PtS$_2$Cl$_6$ (space group P-1, #2)
functional: r²SCAN+rVV10
hole mass 4° off the a-axis: 1.1 m_e
hole effective mass m$_h$* at 21° from [010]: 12 m_e

C16H10N4 (space group P-1)
functional: r²SCAN+rVV10
hole mass 6° off the a-axis: 1.6 m_e
hole effective mass m$_h$* at 9° from [010]: 13 m_e
hole effective mass at 5° from the c* axis: 33 m_e

CdAlIO6 (space group P-31c)
functional: r²SCAN
ab-plane hole mass: 6.3 m_e
hole effective mass along [001]: 3.7 m_e

C10H14ClNO3 (space group P21)
functional: r²SCAN+rVV10
m*$_h$,b: 3.7 m_e
hole mass along the a-axis: 40 m_e

Cs$_3$Y$_2$ScS$_6$ (space group C2/m, #12)
functional: r²SCAN+rVV10
hole mass along the a-axis: 0.70 m_e
m*$_h$,b: 0.70 m_e
effective hole mass along the ab-plane normal: 5.0 m_e

Tb$_6$RhBr$_{10}$ (space group P-1, #2)
functional: r²SCAN+rVV10
hole effective mass at 4° from the c axis: 0.53 m_e
hole effective mass along a direction 13° from [1−10]: 2.6 m_e
hole effective mass at 26° from the a* axis: 4.6 m_e

Li$_7$CmO$_6$ (space group P1, #1)
functional: r²SCAN
hole effective mass along a direction 11° from [1−11]: 0.97 m_e
hole effective mass along a direction 9° from [10−1]: 6.0 m_e
hole effective mass m$_h$* at 12° from [010]: 13 m_e

SrGaS$_3$ (space group P-1, #2)
functional: r²SCAN
hole mass 2° off the a-axis: 0.86 m_e
hole effective mass m$_h$* at 9° from [010]: 4.0 m_e
hole effective mass at 8° from the c* axis: 8.2 m_e

RbBaCuCl4 (space group P21/m)
functional: r²SCAN+rVV10
m*$_h$,b: 1.9 m_e
hole effective mass at 4° from the a* axis: 33 m_e

AuCrGeS$_3$ (space group Cmcm, #63)
functional: r²SCAN
hole effective mass along [001]: 1.5 m_e
hole mass along the a-axis: 2.4 m_e
m*$_h$,b: 3.3 m_e

YVO3 (space group P63cm)
functional: r²SCAN+U
ab-plane hole mass: 7.9 m_e
hole effective mass along [001]: 45 m_e

C$_{21}$H$_{14}$BrClN$_2$ (space group P-1, #2)
functional: r²SCAN+rVV10
hole mass 14° off the a-axis: 6.5 m_e
hole effective mass along a direction 10° from [1−1−1]: 24 m_e
m$_h$* (17° from b*): 36 m_e

potassium hexafluoroiridate(IV) (space group P-3m1, #164)
functional: r²SCAN
ab-plane hole mass: 12 m_e

NiHfBr6 (space group P-31c)
functional: r²SCAN+U+rVV10
ab-plane hole mass: 2.2 m_e
hole effective mass along [001]: 13 m_e

CdSe (space group P63/m)
functional: r²SCAN+rVV10
ab-plane hole mass: 1.9 m_e
hole effective mass along [001]: 0.26 m_e
measured: CdSe (P63mc): hole mass = 0.45 m_e (in the basal plane); CdSe (hexagonal (C6v), P63mc): hole mass = 1.1 m_e (single crystal, along c, A band)

C$_{14}$H$_{12}$F$_2$MgO$_6$ (space group P2$_1$/c, #14)
functional: r²SCAN+rVV10
hole effective mass along [001]: 19 m_e
m*$_h$,b: 42 m_e